Calculated properties

[r²SCAN+U shifted to the HSE06 gap] NaBiMnF6 [P-31c]: direct optical absorption onset E_onset at 1 μm⁻¹ = 5.16 eV, calculated onset energy in excess of the band gap Eg = 0.38 eV, direct optical absorption onset E_onset at 10 μm⁻¹ = 5.43 eV, absorption coefficient at 589 nm from direct transitions = 0.00 per μm, ideal PCE at 0.5 μm absorber thickness (direct transitions only) = 0.0 %
[r2SCAN meta-GGA] SrMgZnIn2 [I-4m2]: plasma frequency = 5.19 eV, RMS Fermi velocity = 7.87 ×10⁵ m/s, ρλ = 15.1 ×10⁻¹⁶ Ω m², ωp,min = 5.04 eV, largest principal value of ωp = 5.47 eV, resistivity–mean free path product along the best axis = 13.5 ×10⁻¹⁶ Ω m²
[r2SCAN meta-GGA] monoclinic NaInCr2O8·2H2O [C2/m]: bandgap pressure coefficient αP = 0.3 meV/GPa, calculated band-gap deformation potential dE_g/d ln V = -0.01 eV, calculated rate of change of the minimum vertical gap with the natural logarithm of volume = -0.01 eV, K = 40.1 GPa
[r²SCAN+rVV10] monoclinic C2H10CdCl4N2 [P21/c]: occupation n_2p per C atom = 2.9, band center ε_2p − E_VBM of occupied C states = -5.27 eV, occupation n_3p per Cl atom = 5.7, band center ε_3p − E_VBM of occupied Cl states = -1.23 eV
[r²SCAN+U] tetragonal Cs11LiMn4O16 [I-42m]: formation energy per atom = -1.81 eV per atom
[r²SCAN+U+rVV10] CoPO3F·3H2O [P-1]: Pugh's ratio B/G = 2.90, longitudinal acoustic velocity = 5.02 km/s, transverse speed of sound = 2.44 km/s, vm = 2.74 km/s, θD = 396 K, κ_min = 1.3 W/m-K
[r2SCAN meta-GGA] CaAl3Si [I4mm]: shear modulus = 19.6 GPa, modulus of elasticity = 53.3 GPa, Poisson ratio = 0.36, crystallographic density Dx = 2.47 g cm⁻³, K = 60.5 GPa, universal anisotropy index A^U = 1.1
[r2SCAN meta-GGA] orthorhombic La5CoGe2 [Pnma]: formation energy per atom = -0.60 eV per atom
[r2SCAN meta-GGA] orthorhombic La2Ir5B4 [Fmmm]: free-carrier plasma energy without interband screening = 2.85 eV, unscreened plasma energy (minimum over polarisation directions) = 1.85 eV, lowest plasmon energy = 15.62 eV, absorptance averaged over the solar spectrum in the opaque limit = 50 %, visible transmittance T_vis at a film thickness of 10 nm = 22 %, bandwidth of hyperbolic dispersion = 0.00 eV
[r2SCAN meta-GGA] tetragonal YbRu4B4 [I41/acd]: smallest boron–boron separation d_min = 1.80 Å, closest Ru–B contact distance = 2.12 Å, closest Yb–Ru contact distance = 2.89 Å
[r2SCAN meta-GGA] hexagonal W2Co3Si [P63/mmc]: reflectivity (450 nm) = 57 %, reflectivity (550 nm) = 56 %, reflectivity (633 nm) = 56 %, reflectivity (650 nm) = 57 %
[r2SCAN meta-GGA] ZrSn(PO4)2 [C2/m]: energy above the convex hull = 59 meV atom⁻¹, cohesive energy of the solid = 5.77 eV per atom, crystallographic density Dx = 3.95 g cm⁻³, formation enthalpy with spin-orbit coupling = -2.567 eV per atom